| Crystal | Space group | Case | Method | Result |
|---|---|---|---|---|
| ScTi9N9 | P-1 | (-121) face | r2SCAN meta-GGA | surface energy 1.6 J/m2 |
| SrP2 | P21/c | (10-1) face | r2SCAN meta-GGA | surface energy 0.7 J/m2 |
| MgTi3C | Pm-3m | (100) face | r2SCAN meta-GGA | surface energy 1.9 J/m2 |
| Ga2Se2S | Imm2 | - | r2SCAN+rVV10 | energy of formation -0.7 eV/atom |
| Ti2Ir6B | Fm-3m | point defect Va_Ti^{0}, Ti-rich | r2SCAN meta-GGA | defect formation energy 4.1 eV |
| Hf5CON3 | R3m | no spin | r2SCAN meta-GGA | calculated band gap 0.0 eV |
| Na7Ti16O32 | Pm | - | r2SCAN meta-GGA | shear modulus 84 GPa; Young's modulus 215 GPa |
| Ir3Al4 | R-3m | (01-18) face | r2SCAN meta-GGA | surface energy 1.9 J/m2 |
| ordered PrTe0.75Se0.25 | R-3m | - | r2SCAN meta-GGA | volume 32 Å³/atom |
| Na2HgSiTe4 | I-42m | - | r2SCAN+rVV10 | density 5.56 g/cm³; energy above competing phases 28 meV/atom; cohesive energy 2.73 eV/atom |
| Ca4Bi2O | I4/mmm | point defect Va_Bi | the study of a defect in DD-RSH-CAM (with r2SCAN+rVV10's lattice and size correction) | distance of the anion vacancy's deepest level from a band edge, by DD-RSH-CAM 0.43 eV |
| BiGaTeO6 | P-31c | - | r2SCAN+rVV10 | shear modulus 70 GPa; Young's modulus 183 GPa |
| Mg2In2S5 | P-3m1 | - | HSE06 hybrid DFT | calculated band gap 2.2 eV |
| ReCd7In16Ge8As32 | I-42m | - | r2SCAN+rVV10 | shear modulus 28 GPa; Young's modulus 72 GPa |
| Ba6Mg23 | Fm-3m | - | r2SCAN meta-GGA | energy of formation -0.1 eV/atom |
| ordered MgSe0.75S0.25 | R3m | point defect C_i | the study of a defect (r2SCAN+rVV10, against HSE06's band edges) | defect's formation energy in mid-gap, under the growth that favours it 4.84 eV; interstitial's formation energy in mid-gap, from its element 4.84 eV |
| SrMo2O4(AsO4)2 | P21/c | - | HSE06 hybrid DFT | calculated least direct gap 4.43 eV |
| Nd2W3O12 | C2/c | - | r2SCAN meta-GGA | bulk modulus 70 GPa |
| Sr2AlGe3 | P3m1 | - | r2SCAN, harmonic | lowest optical phonon at Γ (negative if imaginary) by r2SCAN 79 cm⁻¹; highest phonon at Γ without the LO shift by r2SCAN 373 cm⁻¹; lowest phonon among the waves that double the cell (negative if imaginary) by r2SCAN 42 cm⁻¹; most imaginary phonon (negative, or 0 if there is none) by r2SCAN 0 cm⁻¹; top of the phonon spectrum by r2SCAN 373 cm⁻¹; mean phonon frequency by r2SCAN 149 cm⁻¹ |
| InPO4·H2O | P-1 | - | HSE06 hybrid DFT | energy of formation -1.8 eV/atom |
| CdAl4As4Se | R3m | (11-20) face | RPBE | adsorption energy of OH by RPBE -0.26 eV; adsorption energy of H2O by RPBE -0.88 eV; adsorption energy of OH less that of H2O by RPBE 0.62 eV |
| NaNb15N16 | Fmm2 | - | r2SCAN meta-GGA | net moment 0.0 μB/atom |
| Ag2CdSiTeS3 | Cm | (010) face | r2SCAN meta-GGA | adsorption energy of whole H2 in r2SCAN -0.08 eV |
| Nb2PtTe6 | C2/m | (40-3) surface | r2SCAN+rVV10 | work function 4.9 eV |